Calculated properties

* amorphous InGaZnO4 of low density (4.75 g/cm³), O atom (bonded to 1 In, 1 Ga and 1 Zn; 3.17 Å from the defect) at an O vacancy holding two H (charge +2; as one H on metal and a hydroxyl; the missing O was bonded to 2 In and 1 Ga; nearest metals Ga at 1.7 Å, In at 2.0 Å, In at 2.4 Å, Ga at 3.3 Å and Zn at 3.8 Å): LAK on r2SCAN geometries (remark: such values missed their lab check; a learned potential made the glass) ¹⁷O quadrupolar coupling constant C_Q 4.68 MHz